Calculated properties

With DFT-LDA, we obtain for the zirconium telluride ZrTe$_2$ (No. 164) a N(E) within ~0.2 eV of E$_F$ of 0.335 states/eV per atom, an average v$_F$ of 5.579 10⁵ m/s, a Drude plasma energy ħω_p averaged over directions of 3.139 eV, a bare in-plane plasma frequency ω$_p$,ab of 3.518 eV, an ω$_p$ ∥ c of 2.192 eV and a directionally averaged resistivity–mean free path product of 28.48 10⁻¹⁶ Ω m².
Calculations on the magnesium mercury sulfide MgHg$_2$S$_3$ (No. 156) with DFT (r2SCAN) yield a bulk modulus K of 58 GPa.
Calculations on the lithium calcium gallium phosphide LiCaGaP$_2$ (No. 119) with DFT (PBEsol) yield a lowest zone-center optical phonon frequency (negative if imaginary) of 86.62 cm^-1.
With PBE+U, we obtain for the lanthanum aluminum manganese oxide La$_3$Al$_5$MnO$_{14}$ (No. 150) a maximum spin magnetic moment on a single atom of 3.110 μ_B.